DFT results

YTiS (P4/nmm) | DFT-HSE06 | volume per atom: 20.6 Å^3/atom
Ag2HgBr2I2 (P1) | TM (remark: doubtful: it includes the strain energy of another functional's geometry) | heat of formation: -0.38 eV/atom